{"formula": "ScTiIrGa", "sg": "P4mm", "xc": "r²SCAN", "electrons per atom (filled shells, Sc 3d)": 1.9, "band centre from the Fermi level (filled shells, Sc 3d) [eV]": -2.54, "electrons per atom (filled shells, Ti 3d)": 2.9, "band centre from the Fermi level (filled shells, Ti 3d) [eV]": -2.72, "electrons per atom (filled shells, Ir 5d)": 8.0, "band centre from the Fermi level (filled shells, Ir 5d) [eV]": -3.59}
{"formula": "monoclinic GePuRbSe3", "sg": "#11", "xc": "r2SCAN+rVV10", "electrons per atom (filled shells, Rb 4p)": 6.0, "band centre from the valence band top (filled shells, Rb 4p) [eV]": -11.53, "electrons per atom (filled shells, Pu 6d)": 2.0, "electrons per atom (filled shells, Pu 5f)": 5.3, "band centre from the valence band top (filled shells, Pu 5f) [eV]": -0.71, "electrons per atom (filled shells, Ge 4s)": 1.7}
{"formula": "trigonal ordered Hg0.5Cd0.5Se", "sg": "#156", "xc": "r2SCAN+rVV10", "electrons per atom (filled shells, Hg 5d)": 10, "band centre from the valence band top (filled shells, Hg 5d) [eV]": -6.46, "electrons per atom (filled shells, Cd 4d)": 10, "band centre from the valence band top (filled shells, Cd 4d) [eV]": -8.16, "electrons per atom (filled shells, Se 4p)": 5.1, "band centre from the valence band top (filled shells, Se 4p) [eV]": -2.30}
{"formula": "Hf4AuGa3", "sg": "Pmm2", "xc": "r²SCAN", "electrons per atom (filled shells, Hf 5d)": 3.0, "band centre from the Fermi level (filled shells, Hf 5d) [eV]": -2.01, "electrons per atom (filled shells, Au 5d)": 9.4, "band centre from the Fermi level (filled shells, Au 5d) [eV]": -5.78, "electrons per atom (filled shells, Ga 4s)": 1.1, "band centre from the Fermi level (filled shells, Ga 4s) [eV]": -6.96}
{"formula": "monoclinic C5H9Br4FeN2", "sg": "#4", "xc": "r2SCAN+rVV10", "electrons per atom (filled shells, C 2p)": 2.9, "band centre from the valence band top (filled shells, C 2p) [eV]": -5.11, "electrons per atom (filled shells, Br 4p)": 5.5, "band centre from the valence band top (filled shells, Br 4p) [eV]": -1.30}
{"formula": "tetragonal Br5IRb2Tc", "sg": "#107", "xc": "r2SCAN+rVV10", "electrons per atom (filled shells, Br 4p)": 5.4, "band centre from the valence band top (filled shells, Br 4p) [eV]": -1.94}
{"formula": "tetragonal AsNi5Sc", "sg": "#123", "xc": "r²SCAN", "electrons per atom (filled shells, As 4p)": 3.9, "band centre from the Fermi level (filled shells, As 4p) [eV]": -5.41}
{"formula": "triclinic AuBr6Rb2Sb", "sg": "#1", "xc": "r2SCAN+rVV10", "electrons per atom (filled shells, Sb 5p)": 2.2, "electrons per atom (filled shells, Br 4p)": 5.5, "band centre from the valence band top (filled shells, Br 4p) [eV]": -2.29}
{"formula": "orthorhombic BiLa12Si5", "sg": "#71", "xc": "r²SCAN", "electrons per atom (filled shells, La 5d)": 2.2, "band centre from the Fermi level (filled shells, La 5d) [eV]": -1.47, "electrons per atom (filled shells, La 4f)": 0.1, "band centre from the Fermi level (filled shells, La 4f) [eV]": -1.25, "electrons per atom (filled shells, Si 3p)": 2.8, "band centre from the Fermi level (filled shells, Si 3p) [eV]": -2.16}
{"formula": "Ba5Ge2Br2", "sg": "Cmce", "xc": "r2SCAN+rVV10", "electrons per atom (filled shells, Br 4p)": 5.8, "band centre from the valence band top (filled shells, Br 4p) [eV]": -5.35}
{"formula": "elpasolite Rb2NaYF6", "sg": "Fm-3m", "xc": "r²SCAN", "electrons per atom (filled shells, Rb 4p)": 6.0, "band centre from the valence band top (filled shells, Rb 4p) [eV]": -6.92, "electrons per atom (filled shells, Y 4d)": 1.1, "band centre from the valence band top (filled shells, Y 4d) [eV]": -1.31, "electrons per atom (filled shells, F 2p)": 5.7, "band centre from the valence band top (filled shells, F 2p) [eV]": -0.68}
{"formula": "monoclinic Pd2Sr2Zn3", "sg": "#12", "xc": "r²SCAN", "electrons per atom (filled shells, Pd 4d)": 9.7, "band centre from the Fermi level (filled shells, Pd 4d) [eV]": -3.10, "electrons per atom (filled shells, Zn 3d)": 10, "band centre from the Fermi level (filled shells, Zn 3d) [eV]": -7.30}
{"formula": "triclinic BaO12Pu3Rb2", "sg": "#2", "xc": "r2SCAN+U", "electrons per atom (filled shells, Pu 5f)": 4.8, "band centre from the valence band top (filled shells, Pu 5f) [eV]": -2.06, "electrons per atom (filled shells, O 2p)": 4.5, "band centre from the valence band top (filled shells, O 2p) [eV]": -2.42}
{"formula": "Ba3Au4As4", "sg": "C2/m", "xc": "r2SCAN+rVV10", "electrons per atom (filled shells, As 4p)": 4.2, "band centre from the Fermi level (filled shells, As 4p) [eV]": -3.36}
{"formula": "cubic AgHf4S8", "sg": "#216", "xc": "r²SCAN", "electrons per atom (filled shells, Ag 4d)": 9.8, "band centre from the Fermi level (filled shells, Ag 4d) [eV]": -4.67, "electrons per atom (filled shells, Hf 5d)": 2.6, "electrons per atom (filled shells, S 3p)": 4.6, "band centre from the Fermi level (filled shells, S 3p) [eV]": -4.36}
{"formula": "monoclinic As4HfY2Zr", "sg": "#10", "xc": "r²SCAN", "electrons per atom (filled shells, As 4p)": 3.9, "band centre from the Fermi level (filled shells, As 4p) [eV]": -3.60}
{"formula": "orthorhombic Br4InSnTl", "sg": "#63", "xc": "r2SCAN+rVV10", "electrons per atom (filled shells, Sn 5s)": 1.9, "band centre from the valence band top (filled shells, Sn 5s) [eV]": -6.09, "electrons per atom (filled shells, Sn 5p)": 1.6, "electrons per atom (filled shells, Br 4p)": 5.4, "band centre from the valence band top (filled shells, Br 4p) [eV]": -3.46}
{"formula": "tetragonal CuFeSi2Y", "sg": "#119", "xc": "r²SCAN", "electrons per atom (filled shells, Y 4d)": 2.3, "band centre from the Fermi level (filled shells, Y 4d) [eV]": -2.79, "electrons per atom (filled shells, Fe 3d)": 6.9, "band centre from the Fermi level (filled shells, Fe 3d) [eV]": -2.24, "electrons per atom (filled shells, Cu 3d)": 9.7, "band centre from the Fermi level (filled shells, Cu 3d) [eV]": -3.97}
{"formula": "orthorhombic GaMgZn14", "sg": "#38", "xc": "r²SCAN", "electrons per atom (filled shells, Zn 3d)": 10, "band centre from the Fermi level (filled shells, Zn 3d) [eV]": -7.98, "electrons per atom (filled shells, Ga 4s)": 1.7, "band centre from the Fermi level (filled shells, Ga 4s) [eV]": -6.79, "electrons per atom (filled shells, Ga 4p)": 3.5, "band centre from the Fermi level (filled shells, Ga 4p) [eV]": -3.92}
{"formula": "hexagonal PoTi", "sg": "#194", "xc": "r²SCAN", "electrons per atom (filled shells, Ti 3d)": 2.9, "band centre from the Fermi level (filled shells, Ti 3d) [eV]": -1.22, "electrons per atom (filled shells, Po 6p)": 4.6, "band centre from the Fermi level (filled shells, Po 6p) [eV]": -3.57}
{"formula": "orthorhombic Co2CuNi5", "sg": "#71", "xc": "r²SCAN", "electrons per atom (filled shells, Co 3d)": 7.7, "band centre from the Fermi level (filled shells, Co 3d) [eV]": -2.99, "electrons per atom (filled shells, Ni 3d)": 8.8, "band centre from the Fermi level (filled shells, Ni 3d) [eV]": -2.26, "electrons per atom (filled shells, Cu 3d)": 9.8, "band centre from the Fermi level (filled shells, Cu 3d) [eV]": -2.90}
{"formula": "rhombohedral Cu15La2Mn2", "sg": "#166", "xc": "r²SCAN", "electrons per atom (filled shells, Cu 3d)": 9.7, "band centre from the Fermi level (filled shells, Cu 3d) [eV]": -3.24}
{"formula": "monoclinic As4Hf2Rh4Ti", "sg": "#6", "xc": "r²SCAN", "electrons per atom (filled shells, As 4s)": 1.5, "band centre from the Fermi level (filled shells, As 4s) [eV]": -12.17, "electrons per atom (filled shells, As 4p)": 3.6, "band centre from the Fermi level (filled shells, As 4p) [eV]": -4.42}
{"formula": "monoclinic MoTi2V2", "sg": "#12", "xc": "r²SCAN", "electrons per atom (filled shells, Ti 3d)": 2.9, "band centre from the Fermi level (filled shells, Ti 3d) [eV]": -1.34, "electrons per atom (filled shells, V 3d)": 3.9, "band centre from the Fermi level (filled shells, V 3d) [eV]": -1.36, "electrons per atom (filled shells, Mo 4d)": 5.6, "band centre from the Fermi level (filled shells, Mo 4d) [eV]": -2.03}
{"formula": "tetragonal FeGa2Pd9", "sg": "#123", "xc": "r²SCAN", "electrons per atom (filled shells, Fe 3d)": 6.3, "band centre from the Fermi level (filled shells, Fe 3d) [eV]": -4.05, "electrons per atom (filled shells, Pd 4d)": 9.3, "band centre from the Fermi level (filled shells, Pd 4d) [eV]": -2.79, "electrons per atom (filled shells, Ga 4s)": 1.2, "band centre from the Fermi level (filled shells, Ga 4s) [eV]": -6.46}
{"formula": "trigonal BrFORa2", "sg": "#156", "xc": "r2SCAN+rVV10", "electrons per atom (filled shells, O 2p)": 5.5, "band centre from the valence band top (filled shells, O 2p) [eV]": -0.38, "electrons per atom (filled shells, Br 4p)": 5.8, "band centre from the valence band top (filled shells, Br 4p) [eV]": -2.67, "electrons per atom (filled shells, F 2p)": 5.8, "band centre from the valence band top (filled shells, F 2p) [eV]": -4.48}
{"formula": "triclinic C7H15BF3N3O3S", "sg": "#2", "xc": "r2SCAN+rVV10", "electrons per atom (filled shells, F 2p)": 5.1, "band centre from the valence band top (filled shells, F 2p) [eV]": -5.71}
{"formula": "rhombohedral BrCaMgP", "sg": "#166", "xc": "r2SCAN+rVV10", "electrons per atom (filled shells, P 3p)": 5.0, "band centre from the valence band top (filled shells, P 3p) [eV]": -1.46, "electrons per atom (filled shells, Br 4p)": 5.7, "band centre from the valence band top (filled shells, Br 4p) [eV]": -2.75}
{"formula": "tetragonal Ag3Ba2BiSb4", "sg": "#115", "xc": "r2SCAN+rVV10", "electrons per atom (filled shells, Ba 5p)": 6.0, "band centre from the Fermi level (filled shells, Ba 5p) [eV]": -14.39, "electrons per atom (filled shells, Ag 4d)": 9.8, "band centre from the Fermi level (filled shells, Ag 4d) [eV]": -5.12, "electrons per atom (filled shells, Bi 6s)": 1.9, "band centre from the Fermi level (filled shells, Bi 6s) [eV]": -11.43}
{"formula": "orthorhombic Au5BiCa6", "sg": "#65", "xc": "r²SCAN", "electrons per atom (filled shells, Au 5d)": 9.9, "band centre from the Fermi level (filled shells, Au 5d) [eV]": -4.58, "electrons per atom (filled shells, Bi 6s)": 1.8, "band centre from the Fermi level (filled shells, Bi 6s) [eV]": -11.06, "electrons per atom (filled shells, Bi 6p)": 4.8, "band centre from the Fermi level (filled shells, Bi 6p) [eV]": -2.27}
{"formula": "monoclinic BrEu2O2", "sg": "#12", "xc": "r²SCAN", "electrons per atom (filled shells, Br 4p)": 5.4, "band centre from the Fermi level (filled shells, Br 4p) [eV]": -4.49}
{"formula": "orthorhombic Fe2GePt5", "sg": "#55", "xc": "r²SCAN", "electrons per atom (filled shells, Ge 4p)": 2.9, "band centre from the Fermi level (filled shells, Ge 4p) [eV]": -5.49}